When Co4GeSi3 in R3 is calculated with SCAN (remark: doubtful: it includes the strain energy of another functional's geometry), the formation energy is -0.42 eV per atom.